Nd3Pt4 [R-3, #148] by r2SCAN (remark: metallic, and in good metals electrons carry most of the heat) => B/G 3.77, P-wave velocity V_P 3.39 km s⁻¹, transverse speed of sound 1.50 km s⁻¹, mean acoustic wave velocity 1.69 km s⁻¹, characteristic Debye temperature Θ 179 K, κ_L,min 0.45 W/m-K
CoS6F2 [P-1, #2] by r²SCAN+rVV10 => average spin moment m_s per Co site including the moments it induces 3 μB
Sr2Au4InSi3 [P-4m2] by r2SCAN => Si 3p electron count per atom (filled states) 3.3, occupied Si 3p band centre relative to E_F -3.30 eV
Pb3UO6 [Pnma, #62] by r2SCAN => DOS effective mass m_d* of the conduction band 6.0 m_0, CB effective density of states at 300 K 3.7e+20 per cm³, energy difference between the first and second conduction bands 0.00 eV, hole effective mass 2.0 m_0, hole DOS mass m_dh 2.5 m_0, valence-band effective DOS at 300 K 1e+20 per cm³
Co4Si5 [P2_1/m, #11] by r2SCAN => cell volume per atom 12 Å^3/atom
Ra3HgGe2O8 [P-3m1, #164] by r2SCAN => shortest Ge–O distance 1.72 Å, shortest Hg–O distance 2.36 Å, shortest Ra–O distance 2.54 Å
NaTl2MnCl5 [Cmc2_1, #36] by r²SCAN+U+rVV10 => absolute value of the nuclear quadrupole coupling constant of manganese 14.9 MHz, highest zero-field quadrupole resonance frequency of the Mn nuclei 4.18 MHz
Gd3CoAlS7 [P63] by r2SCAN => shortest Al–S distance 2.23 Å, shortest Co–S distance 2.44 Å, shortest Gd–S distance 2.78 Å
CuZnSnO4 [Imma, #74] by r²SCAN shifted to the HSE06 gap => direct optical absorption onset E_onset at 1 μm⁻¹ 3.17 eV, computed excess of the optical onset over the energy gap 0.22 eV, direct optical absorption onset E_onset at 10 μm⁻¹ 3.57 eV, α_dir(589 nm) 0.00 per μm, ideal solar cell efficiency for a 0.5 μm thick absorber with direct absorption only 2.9 %
CrV2Te3Se [Cm, #8] by r2SCAN => C46 7.9 GPa
CaBiCrO5 [P2_1/c, #14] by r²SCAN+U => dE_g/dP -3.6 meV/GPa, computed volumetric deformation potential of the energy gap 0.19 eV, computed a_V (lowest direct gap) -0.08 eV, d ln M/d ln V 0.13, bulk modulus of elasticity 54.1 GPa
AuSn3P [P2_1/m, #11] by r²SCAN+rVV10 => spectral reflectance R(λ) at 450 nm 57 %, spectral reflectance R(λ) at 550 nm 57 %, spectral reflectance R(λ) at 633 nm 62 %, spectral reflectance R(λ) at 650 nm 62 %
Zn2MoO4(TeO3) [P2_1, #4] by r2SCAN => computed a_V (lowest direct gap) -0.21 eV, bulk modulus of elasticity 45.2 GPa
Na4IrSbO6 [C2, #5] by r²SCAN+SOC => spin splitting of the valence band 190 meV, SOC-induced conduction-band spin splitting 0.00 meV
LaMg3Cu [P2_1/m, #11] by r2SCAN => unscreened Drude plasma frequency ħω_p 3.15 eV, smallest principal value of unscreened ħω_p 2.77 eV, lowest-energy plasmon 10.93 eV, −ε_1/ε_2 at 633 nm 0.70, opaque-surface solar absorptance α_sol 30 %, visible light transmission (VLT) through a 10 nm film 26 %
β-V2O(PO4) [I4_1/amd, #141] by r²SCAN+U => average Bader volume per V atom 9.0 Å³, average Bader volume per P atom 2.7 Å³, average Bader volume per O atom 13.9 Å³
Ca2Pt2Ga [C2/c, #15] by r2SCAN => average Bader volume per Ca atom 13.9 Å³, average Bader volume per Pt atom 28.6 Å³, average Bader volume per Ga atom 20.5 Å³
In3GaO6 [Ia-3] by r2SCAN => C11 274 GPa, C12 128 GPa, C44 71.4 GPa
TiNbInC [P-6m2] by r2SCAN => heat of formation -0.7 eV/atom
C2H10N12O [P-1, #2] by r²SCAN+rVV10 => ΔE(VB1–VB2) 0.00 eV
La8AgIn2 [Immm] by r2SCAN => spectral width of the hyperbolic regime 0.00 eV, interband ε_2 averaged over 800–2500 nm 49
Sc2TiNbN4 [P2/m, #10] by r2SCAN => spectral reflectance R(λ) at 450 nm 20 %, spectral reflectance R(λ) at 550 nm 52 %, spectral reflectance R(λ) at 633 nm 71 %, spectral reflectance R(λ) at 650 nm 73 %
Y2FeIr4P3 [P-4m2, #115] by r2SCAN => C11 305 GPa, C12 149 GPa, C13 148 GPa, C33 327 GPa, C44 87.1 GPa, C66 110 GPa
NiRhAl2 [P4/mmm] by r2SCAN => orbital-resolved DOS at E_F for Ni 3d (eV⁻¹ per Ni atom) 0.56, orbital-resolved DOS at E_F for Rh 4d (eV⁻¹ per Rh atom) 0.39, orbital-resolved DOS at E_F for Al 3p (eV⁻¹ per Al atom) 0.21
Na8As2Se [C2/m] by r²SCAN+rVV10 => ΔE(VB1–VB2) 0.11 eV
K2HfTiO5 [Cmc2_1, #36] by r2SCAN => K 3p electron count per atom (filled states) 6.0, VBM-referenced center of mass of the occupied K 3p partial DOS -11.67 eV, Hf 5d electron count per atom (filled states) 1.7, VBM-referenced center of mass of the occupied Hf 5d partial DOS -2.57 eV, Ti 3d electron count per atom (filled states) 2.0, VBM-referenced center of mass of the occupied Ti 3d partial DOS -2.63 eV
CdSnBrCl3 [Cmcm, #63] by r²SCAN+rVV10 => electron effective mass m* 0.55 m_0
VMnB [P-62m, #189] by r2SCAN => shortest Mn–B distance 2.06 Å, shortest V–B distance 2.28 Å
LiZnCrF6 [P-31c, #163] by r²SCAN+U => valence-band effective DOS at 300 K 2.6e+21 per cm³, ΔE to next VB (same spin) 0.00 eV, energy separation between the spin-up and spin-down valence-band maxima 1.55 eV
PuRh3 [Pm-3m, #221] by r2SCAN => shortest Pu–Rh distance 2.84 Å
KW2O5(AsO4) [P2_12_12_1, #19] by r2SCAN => computed lowest direct bandgap 2.53 eV, computed band gap in the presence of spin-orbit coupling 2.50 eV
Sc5Sn2Sb2 [Cmce, #64] by r2SCAN => Sc 3d electron count per atom (filled states) 1.9, occupied Sc 3d band centre relative to E_F -1.92 eV, Sn 5s electron count per atom (filled states) 1.4, occupied Sn 5s band centre relative to E_F -7.90 eV, Sn 5p electron count per atom (filled states) 3.3, occupied Sn 5p band centre relative to E_F -2.59 eV